Simulation summary

Within r2SCAN with spin–orbit coupling, holes in α-PtO2 (P-3m1) is found to have an absolute Seebeck coefficient S(T = 300 K) at doping level N = 1e+18 cm⁻³ of 761 μV K⁻¹, an absolute Seebeck coefficient S(T = 300 K) at doping level N = 1e+19 cm⁻³ of 562 μV K⁻¹, an absolute Seebeck coefficient S(T = 300 K) at doping level N = 1e+20 cm⁻³ of 364 μV K⁻¹ and an absolute Seebeck coefficient S(T = 300 K) at doping level N = 1e+21 cm⁻³ of 167 μV K⁻¹. K2Al(SO4)F3 (Pbcn) (at 300 K) was studied in r²SCAN, where its median v_g of heat-carrying phonons along the direction of lowest κ equals 2.0 km s⁻¹ and its median lifetime of the phonons responsible for heat conduction along the hardest heat-flow direction equals 3.3 ps. herderite (CaBe(PO4)F) was studied in r²SCAN, where its frequency of the strongest IR mode equals 1111 cm^-1, its intensity of the strongest IR band equals 614 km/mol, its total IR intensity equals 5287 km/mol and its maximum polar LO phonon wavenumber equals 1190 cm^-1. Within HSE06 with spin–orbit coupling, holes in Cu2BeGeS4 (I-42m) is found to have a peak relaxation-time-normalized power factor at room temperature of 9.5 ×10¹⁰ W/(m K² s), a peak relaxation-time-normalized power factor at 600 K of 29 ×10¹⁰ W/(m K² s) and a peak relaxation-time-normalized power factor at 900 K of 57 ×10¹⁰ W/(m K² s). BaLaAuSe3 (Cmcm) was studied in HSE06, where its ε_inf equals 6.84, its n equals 2.62, its Δn equals 0.161, its reflectivity below the band gap equals 0.200 and its electronic contribution to the polarizability equals 26.7 Å³ per formula unit. Holes in MgHgSn2P4 (I-4) was studied in HSE06 with spin–orbit coupling, where its max. power factor/τ (Seebeck magnitude ≥ 100 μV/K, T = 300 K) equals 13 ×10¹⁰ W/(m K² s). Within r2SCAN+rVV10, SrLaAgS3 (P2_1/m) is found to have a single-axis rms displacement u_rms (Ag, 0 K) of 0.049 Å, a single-axis rms displacement u_rms (Sr, 0 K) of 0.044 Å, a single-axis rms displacement u_rms (La, 0 K) of 0.036 Å and a single-axis rms displacement u_rms (S, 0 K) of 0.053 Å. CaZn7O8 (P3m1) was studied in r²SCAN (remark: signs depend on the cell's orientation), where its e15 coefficient equals -0.49 C m⁻², its e22 coefficient equals -0.07 C m⁻², its e31 coefficient equals -0.57 C m⁻² and its e33 coefficient equals 1.35 C m⁻². Within r²SCAN, Ta2O5 (C2/m) (temp. 300 K) is found to have a cubic anharmonic force as a percentage of the harmonic force at classical thermal displacements of 13, a percentage share of four-phonon interactions in the scattering of heat-conducting phonons of 11 and a wave-like tunneling share of κ_L in percent of 4. Electrons in Na2S·5H2O (Cmcm) was studied in HSE06 with spin–orbit coupling, where its absolute Seebeck coefficient S(T = 900 K) at doping level N = 1e+18 cm⁻³ equals -527 μV K⁻¹, its absolute Seebeck coefficient S(T = 900 K) at doping level N = 1e+19 cm⁻³ equals -331 μV K⁻¹ and its absolute Seebeck coefficient S(T = 900 K) at doping level N = 1e+20 cm⁻³ equals -150 μV K⁻¹. PdSnSe3 (C2/m) was studied in r2SCAN+rVV10 and r2SCAN, where its Fröhlich polaron constant α of conduction electrons equals 0.221, its polaron binding energy for electrons equals 4.6 meV, its electron polaron effective mass equals 0.33 mₑ, its hole Fröhlich parameter α_h equals 0.374, its polaron binding energy E_p (holes) equals 8.2 meV and its polaron-renormalised hole mass equals 1.1 mₑ. Within r2SCAN+rVV10 and r2SCAN, AlPSe4 (P-42c) is found to have a longitudinal e_max of 0.06 C m⁻², a magnitude of the piezoelectric charge constant under hydrostatic pressure of 0.0 pC/N, a highest thickness coupling coefficient k_t² of 0.2 %, a maximum TSM electromechanical coupling k² of 1.0 %, a maximum e_31,f of a clamped film of 0.12 C m⁻² and an energy-harvesting figure of merit FOM_max of 0.25 GPa.